Task: estimate the ωB97M-V//ωB97X-D3(BJ) result for gaseous GeH2I2 (name: diiodogermane).
Answer: I 5p character of the orbital vacated on vertical ionization 99 % and RMS radius of the vertically ionized orbital 2.5 Å

Task: estimate the ωB97M-V//ωB97X-D3(BJ) result for gaseous MoO2ClI (name: chloroiododioxomolybdenum).
Answer: I 5p character of the orbital vacated on vertical ionization 92 %, O 2p character of the orbital vacated on vertical ionization 6 % and RMS radius of the vertically ionized orbital 1.6 Å

Q: What does ωB97M-V//ωB97X-D3(BJ) give for gaseous SiH2FI (name: fluoroiodosilane)?
A: The I 5p character of the orbital vacated on vertical ionization is 92 %, the H 1s character of the orbital vacated on vertical ionization is 7 % and the RMS radius of the vertically ionized orbital is 1.6 Å.